Simulation summary

According to HSE06 + one-dimensional multiphonon theory, a germanium dopant on a silicon site neighboring the hydrogen interstitial in β-Si₃N₄ (total magnetic moment 0 μB for q = +1 and 1 μB for q = 0) (remark: it has rearranged away from the named sites; one charge is never the lowest (negative U); one vibration describes it poorly; from an extrapolated curve; other routes probably dominate; such values missed their lab check badly, and real capture can be far faster) has a σ_n (direct multiphonon, 300 K, q = +1) of 5e-23 cm², a σ_n (direct multiphonon, 450 K, q = +1) of 9.9e-20 cm², an electron capture coefficient C_n at room temperature by direct multiphonon capture, initial charge state +1 of 6.9e-16 cm³/s and an activation energy of the electron capture cross-section near 300 K, charge state +1 of 0.59 eV.
At the HSE06 + one-dimensional multiphonon theory level, a carbon-on-silicon antisite neighboring a silicon vacancy in 4H-SiC (P6₃mc, no. 186) (hk configuration on the Si sublattice, M = 2 μB (q = 0) and 3 μB (q = -1), metastable geometry in the 0 charge state) (remark: may be a broken-symmetry spin state; the spin is unsure; other routes probably dominate; such values missed their lab check badly, and real capture can be far faster) shows a direct multiphonon-emission cross section for valence-band hole capture at room temperature, q = -1 of 1.4e-19 cm², a direct multiphonon-emission cross section for valence-band hole capture at 150 K, q = -1 of 1.7e-19 cm², a direct multiphonon-emission cross section for valence-band hole capture at 450 K, q = -1 of 2.3e-19 cm², a C_p (300 K, direct multiphonon capture, defect charge q = -1 before capture) of 1.3e-12 cm³/s and an activation energy of the hole capture cross section near 300 K for charge state -1 of 0.01 eV.
According to HSE06 + one-dimensional multiphonon theory, a bismuth dopant on an aluminum site in corundum (Al₂O₃) (total magnetic moment 1 μB for q = -1 and 0 μB for q = -2) (remark: such values missed their lab check badly, and real capture can be far faster) has a σ_n (direct multiphonon, 300 K, q = -1) of 1.8e-18 cm², a σ_n (direct multiphonon, 150 K, q = -1) of 3.4e-19 cm², a σ_n (direct multiphonon, 450 K, q = -1) of 4.1e-18 cm², an electron capture coefficient C_n at room temperature by direct multiphonon capture, initial charge state -1 of 3.4e-11 cm³/s and an activation energy of the electron capture cross-section near 300 K, charge state -1 of 0.06 eV.
According to r2SCAN + one-dimensional multiphonon theory with HSE06 coupling, a scandium dopant on an aluminum site neighboring the hydrogen interstitial in AlN (total magnetic moment 1 μB for q = 0 and 0 μB for q = -1) (remark: one charge is never the lowest (negative U); other routes probably dominate; such values missed their lab check badly, and real capture can be far faster) has a direct multiphonon-emission cross section for valence-band hole capture at room temperature, q = -1 of 2.2e-16 cm².
According to HSE06 + one-dimensional multiphonon theory, a carbon dopant on an oxygen site in orthorhombic HfO₂ (Pca2₁, no. 29) (O site, CN = 4 (Hf), d_avg = 2.18 Å, M = 0 μB (q = +2), 1 μB (q = +1), metastable at q = +1) (remark: it has rearranged away from the named sites; from an extrapolated curve; near or past the s-wave limit, so it only shows fast capture; such values missed their lab check badly, and real capture can be far faster) has a σ_n (direct multiphonon, 300 K, q = +2) of 2.2e-14 cm², a σ_n (direct multiphonon, 150 K, q = +2) of 2.7e-14 cm², a σ_n (direct multiphonon, 450 K, q = +2) of 2e-14 cm², an electron capture coefficient C_n at room temperature by direct multiphonon capture, initial charge state +2 of 1.8e-07 cm³/s and an activation energy of the electron capture cross-section near 300 K, charge state +2 of -0.01 eV.
At the HSE06 + one-dimensional multiphonon theory level, a tungsten dopant on an indium site in InP (total magnetic moment 2 μB for q = +1 and 1 μB for q = 0) (remark: other routes probably dominate; such values missed their lab check badly, and real capture can be far faster) shows a σ_n (direct multiphonon, 300 K, q = +1) of 3.8e-20 cm², a σ_n (direct multiphonon, 150 K, q = +1) of 6.4e-20 cm², a σ_n (direct multiphonon, 450 K, q = +1) of 2.6e-20 cm², an electron capture coefficient C_n at room temperature by direct multiphonon capture, initial charge state +1 of 1.5e-12 cm³/s and an activation energy of the electron capture cross-section near 300 K, charge state +1 of -0.02 eV.
At the HISS + one-dimensional multiphonon theory with HSE06 coupling level, an indium dopant on a tin site in tetragonal rutile SnO₂ (total magnetic moment 2 μB for q = +1 and 1 μB for q = 0) (remark: such values missed their lab check badly, and real capture can be far faster) shows a direct multiphonon-emission cross section for valence-band hole capture at room temperature, q = 0 of 4.9e-15 cm².
At the r2SCAN + one-dimensional multiphonon theory with HSE06 coupling level, a nitrogen interstitial in c-BN (total magnetic moment 1 μB for q = 0 and 0 μB for q = -1) (remark: the carrier changes its orbital on the way; other routes probably dominate; such values missed their lab check badly, and real capture can be far faster) shows a σ_n (direct multiphonon, 300 K, q = 0) of 5e-24 cm².
According to HSE06 + one-dimensional multiphonon theory, a carbon dopant on an oxygen site neighboring a fluorine dopant on an oxygen site in α-quartz SiO₂ (total magnetic moment 0 μB for q = +1 and 1 μB for q = 0) (remark: depends on where the coupling is taken; such values missed their lab check badly, and real capture can be far faster) has a direct multiphonon-emission cross section for valence-band hole capture at room temperature, q = 0 of 1.5e-15 cm², a direct multiphonon-emission cross section for valence-band hole capture at 150 K, q = 0 of 1.9e-15 cm², a direct multiphonon-emission cross section for valence-band hole capture at 450 K, q = 0 of 1.4e-15 cm², a C_p (300 K, direct multiphonon capture, defect charge q = 0 before capture) of 8.7e-09 cm³/s and an activation energy of the hole capture cross section near 300 K for charge state 0 of -0.01 eV.
According to HSE06 + one-dimensional multiphonon theory, Ti on Si's site in Si2N2O (Cmc21) (net spin 2 μB at charge -2 and 1 μB at charge -3, in a metastable form at charge -2) (remark: one charge is never the lowest (negative U); the repulsion is overstated; such values missed their lab check badly, and real capture can be far faster) has a σ_n (direct multiphonon, 300 K, q = -2) of 6.2e-24 cm², a σ_n (direct multiphonon, 450 K, q = -2) of 1.3e-22 cm², an electron capture coefficient C_n at room temperature by direct multiphonon capture, initial charge state -2 of 1.1e-16 cm³/s and an activation energy of the electron capture cross-section near 300 K, charge state -2 of 0.19 eV.
According to HISS + one-dimensional multiphonon theory with HSE06 coupling, an antimony dopant on a gallium site in CuAu-I ordered In₀.₅Ga₀.₅As (P4̄m2, no. 115) (total magnetic moment 0 μB for q = +2 and 1 μB for q = +1) (remark: other routes probably dominate; such values missed their lab check badly, and real capture can be far faster) has a direct multiphonon-emission cross section for valence-band hole capture at room temperature, q = +1 of 1.4e-20 cm².
According to DD-r2SCAN + one-dimensional multiphonon theory with HSE06 coupling, a hafnium dopant on a gallium site neighboring a gallium vacancy in beta-Ga₂O₃ (C2/m, no. 12) (on Ga bonded to 4 O at 1.84 Å on average and Ga bonded to 4 O at 1.84 Å on average, magnetization 1 μB per cell at charge -1 and 0 μB per cell at charge -2, not the lowest-energy form at charge -1) (remark: it has rearranged away from the named sites; one charge is never the lowest (negative U); such values missed their lab check badly, and real capture can be far faster) has a σ_n (direct multiphonon, 300 K, q = -1) of 5.9e-23 cm².